We ran PET-OMAD-S (machine-learned potential) on ZrPdGe (P21/m) and found that its minimum optical phonon frequency ω_min at the Γ point (imaginary modes negative) is 73.97 cm⁻¹.